{"compound": "NbW3", "space_group": "Fm-3m", "method": "DFT (PBE)", "remark": "without LO-TO splitting", "highest zone-center phonon frequency [cm⁻¹]": 240}
{"compound": "Hf4Mo2BN", "space_group": "P-3m1", "system": "at 16 GPa", "method": "PET-OMAD-S (machine-learned potential)", "volume [Å³ per atom]": 14.4}
{"compound": "Ag3LiS2", "space_group": "Ibam", "method": "DFT (PBEsol)", "calculated band gap [eV]": 1.38}
{"compound": "NaKNb2O6", "space_group": "R3", "method": "HSEsol", "calculated smallest direct gap [eV]": 3.500}
{"compound": "ordered ScTe0.5Se0.5", "space_group": "P3m1", "system": "+1.6% biaxial strain in the (0001) plane", "method": "r2SCAN+D3(BJ)", "energy relative to the unstrained cell [meV/atom]": 3.838, "mean in-plane stress, positive in tension [GPa]": 1.569}
{"compound": "Os4Cd3Si3", "space_group": "C2/m", "method": "DFT (PBEsol)", "lattice constant a [Å]": 14.30, "lattice constant b [Å]": 2.984, "lattice constant c [Å]": 7.127, "density [g/cm³]": 13.22, "mean distance to the nearest neighbour [Å]": 2.516, "β of the conventional cell [°]": 102.3}
{"compound": "LaYAl2O6", "space_group": "R32", "method": "SevenNet-0 (machine-learned potential)", "formation energy [eV per atom]": -3.32}
{"compound": "Hf3CN2", "space_group": "P-3m1", "method": "PET-OMat-S (machine-learned potential)", "volume [Å³ per atom]": 12.0}
{"compound": "CoCuSi2", "space_group": "Pmc21", "system": "+2.25% biaxial strain in the (001) plane", "method": "DFT (PBEsol)", "longest distance from Co to its first shell of neighbours [Å]": 2.354, "strain normal to the (001) plane [%]": -2.219}
{"compound": "TaNbO5", "space_group": "P21/m", "system": "-2.4% uniaxial strain along [010]", "method": "DFT (PBEsol)", "longest distance from Ta to its first shell of neighbours [Å]": 2.220, "mean transverse strain [%]": 0.760}
{"compound": "Cd4HgSe2Te3", "space_group": "Imm2", "method": "Stillinger-Weber (force field)", "lowest optical phonon at the zone centre (negative if imaginary) [cm⁻¹]": 39.01}
{"compound": "platinum monogermanide", "space_group": "F-43m", "method": "CHGNet 0.3.0 (machine-learned potential)", "remark": "without LO-TO splitting", "highest zone-center phonon frequency [cm⁻¹]": 160}